First-principles data

compound & case & method & d(S–In) at the TS (bond formed) [angstrom] & d(H–P) at the TS (bond formed) [angstrom] & transition-state interatomic distance of the S–H bond broken in the reaction [angstrom] & lower bound on the TS imaginary frequency [cm-1] \\
\hline
clean (111)A surface of InP with 2×2 reconstruction & reaction H2S(g) → SH* + H* (dissociative adsorption; SH goes to the In atom and H to the P atom) at two bonded surface atoms (bare In and bare P), surface supercell of 1.80 nm² & r2SCAN+rVV10 & 2.66 & 1.65 & 1.77 & 738 \\